Simulation summary

Crystal & System & Functional & Result \\
\hline
the transition state of the gas-phase ligand exchange VCl4 + SiH(CH3)3 → VHCl3 + SiCl(CH3)3 & doublet path & ωB97X-D3(BJ) & magnitude of the imaginary wavenumber 198 cm-1; V–Si bond length (additional bond between the reactants) 2.97 angstrom; bond order (Mayer) of the additional V···Si bonding interaction between the reactants 0.23; Hirshfeld charge of the first reactant fragment -0.18 e; spin density summed over the first reactant's atoms 1.03 \\
transition state for the abstraction channel leading to ScBr2 + GeH3Br in the gas-phase reaction of ScBr3 with GeH3 & via the spin-doublet route & ωB97X-D3(BJ) & magnitude of the imaginary wavenumber 91 cm-1; Hirshfeld charge of the first reactant fragment -0.31 e; spin density summed over the first reactant's atoms 0.96 \\
first activated complex formed as H3PO4 splits the indium–oxygen bond of In(OH)F(H2O)-OIn(OH)2(H2O) (a cluster mimicking In2O3) in aqueous solution & 3 further explicit waters, etchant at 1 mol/L, a path on which the metal first binds the new group; at this point: In-O forms & B3LYP-D4/C-PCM & magnitude of the imaginary wavenumber 73 cm-1; attack angle relative to the bond to the leaving group 81 degrees \\
the transition state of the gas-phase ligand exchange Co(EtCp)2 + AlH3 → CoH(EtCp) + AlH2(EtCp) & quartet path, step 1 of 2 & ωB97X-D3(BJ) & magnitude of the imaginary wavenumber 55 cm-1; Hirshfeld charge of the first reactant fragment 0.26 e; spin density summed over the first reactant's atoms 2.99 \\
TS of the ligand exchange RhCl3(g) + BBr3(g) → RhBrCl2(g) + BBr2Cl(g) & step 2 of the 2-step singlet mechanism & ωB97X-D3(BJ) & magnitude of the imaginary wavenumber 17 cm-1; Rh–Br bond length (additional bond between the reactants) 2.51 angstrom; bond order (Mayer) of the additional Rh···Br bonding interaction between the reactants 0.61; Hirshfeld charge of the first reactant fragment -0.09 e \\
the first transition state in the aqueous cleavage of the Zn-O bond of Zn(OH)(H2O)2-OZn(OH)(H2O)2 (a cluster model of an oxide of In, Ga, Zn or Sn, such as IGZO or ITO) by two HF & 3 further explicit waters, etchant at 1 mol/L, its parts already together, a path on which the metal first binds the new group; at this point: Zn-F forms & B3LYP-D4/C-PCM & magnitude of the imaginary wavenumber 95 cm-1; attack angle relative to the bond to the leaving group 84 degrees \\
the transition state of the gas-phase protolysis RhClF5 + HCl → RhCl2F4 + HF & quartet path & ωB97X-D3(BJ) & magnitude of the imaginary wavenumber 156 cm-1; r(Cl–Cl) for the extra bond between the two reactant fragments 2.51 angstrom; Mayer bond order of the additional Cl–Cl bond between the two reactants 0.44; Hirshfeld charge of the first reactant fragment -0.09 e; spin density summed over the first reactant's atoms 2.39 \\
Al(C2H5)I2 + HI → AlI3 + C2H6 protolysis transition state in the gas phase & reaction path with spin multiplicity 1 & ωB97X-D3(BJ) & magnitude of the imaginary wavenumber 732 cm-1; Al–H bond length (additional bond between the reactants) 1.91 angstrom; bond order (Mayer) of the additional Al···H bonding interaction between the reactants 0.14; Hirshfeld charge of the first reactant fragment -0.11 e \\
TS of the ligand exchange InHF2(g) + SiH4(g) → InH2F(g) + SiH3F(g) & reaction path with spin multiplicity 1 & ωB97X-D3(BJ) & magnitude of the imaginary wavenumber 255 cm-1; In–Si bond length (additional bond between the reactants) 2.98 angstrom; bond order (Mayer) of the additional In···Si bonding interaction between the reactants 0.19; Hirshfeld charge of the first reactant fragment 0.01 e \\
first transition structure for scission of the In-O bond of In(OH)2(H2O)-OIn(OH)2(H2O), a molecular model of In2O3, by the F⁻ ion in water & 3 further explicit waters, etchant at 1 mol/L, a path on which the metal first binds the new group; at this point: In-F forms & B3LYP-D4/C-PCM & magnitude of the imaginary wavenumber 81 cm-1; attack angle relative to the bond to the leaving group 64 degrees \\
transition state for formation of CrO2(SiCl3)Cl and SiCl4 from CrO2Cl2 and Si2Cl6 by homogeneous vapor-phase silylation & reaction path with spin multiplicity 1 & ωB97X-D3(BJ) & magnitude of the imaginary wavenumber 129 cm-1; Cr–Si bond length (additional bond between the reactants) 2.73 angstrom; bond order (Mayer) of the additional Cr···Si bonding interaction between the reactants 0.36; Hirshfeld charge of the first reactant fragment -0.11 e \\
TS of the ligand exchange SiH3F(g) + BH3(g) → SiH4(g) + BH2F(g) & reaction path with spin multiplicity 1 & ωB97X-D3(BJ) & magnitude of the imaginary wavenumber 340 cm-1; Si–B bond length (additional bond between the reactants) 2.36 angstrom; bond order (Mayer) of the additional Si···B bonding interaction between the reactants 0.20; Hirshfeld charge of the first reactant fragment 0.10 e \\